When Cu2GeSiY (space group I4mm, #107) is calculated with GGA-PBEsol, the bulk modulus K is 121 GPa.
We ran OFR2 on AuInNiSn (space group P3m1, #156) ((11-20)-plane biaxial strain: +1.5%) and found that its volume is 19.4 Å^3/atom.
When ClCs5F4 (space group C2/m, #12) is calculated with HSE, the volume is 31.0 Å^3/atom.
We ran GGA-PBEsol on CaF6MgRb2 (space group Fm-3m, #225) (at 4.5 GPa) and found that its lowest zone-center optical phonon frequency (negative if imaginary) is 63.51 cm⁻¹.
We ran HSE on LaN2OTa (space group Pmc21, #26) and found that its volume is 13.2 Å^3/atom.
We ran r²SCAN on AgCuZn2 (space group P4/mmm, #123) and found that its volume is 14.0 Å^3/atom.
We ran GGA-PBEsol on Ge3Ti (space group I4/mmm, #139) and found that its volumetric mass density is 6.680 g/cm^3, its mean nearest-neighbour distance is 2.695 Å, its cell length a is 3.812 Å, its c is 9.095 Å and its average distance from the Ge site to its 12 nearest neighbors is 2.876 Å.
When Rh5Co (space group P4/mmm) is calculated with DFT-LDA (remark: doubtful: it includes the strain energy of another functional's geometry), the enthalpy of formation is 0.03 eV per atom.
When Mg3Se5TeZn3 (space group P3m1, #156) is calculated with r²SCAN+rVV10, the volume is 25.2 Å^3/atom.
We ran OFR2 on Ir2Mn (space group Cmmm, #65) (remark: doubtful: it includes the strain energy of another functional's geometry) and found that its enthalpy of formation is -0.18 eV per atom.
When C3Hf2Zr (space group I4/mmm, #139) is calculated with GGA-PBEsol, the enthalpy of formation is -0.98 eV per atom.
We ran r²SCAN on Au2BaP2Sr (space group Imm2, #44) and found that its enthalpy of formation is -1.04 eV per atom.
When InO8Rh3Sr2 (space group R3m, #160) is calculated with GGA-PBEsol (remark: doubtful), the hole effective mass (harmonic mean over directions) is 2.840 mₑ.
We ran PET-OMAD-S (machine-learned potential) on AgLaMoO8W (space group I-4, #82) and found that its elastic stiffness constant C44 is 18.38 GPa, its max. Γ phonon freq. (computed cell) is 892.6 cm⁻¹, its energy relative to the composition-weighted average of LaAgMo2O8 and LaAgW2O8 in their I-4 forms is -0.364 meV per atom, its Poisson's ratio (Hill) is 0.384, its longitudinal sound velocity vl (polycrystalline) is 3.941 km s⁻¹ and its S-wave velocity of the polycrystalline material is 1.708 km s⁻¹.
We ran GGA-PBEsol on Ag3CdIn2Pd3Pt3 (space group Cmm2, #35) and found that its volume is 16.2 Å^3/atom.
When ordered Sn0.375Ge0.625 (space group P-4m2, #115) (+1.5% (110) biaxial strain, out-of-plane dimension fixed) is calculated with GGA-PBEsol, the lowest zone-center optical phonon frequency (negative if imaginary) is 48.15 cm⁻¹.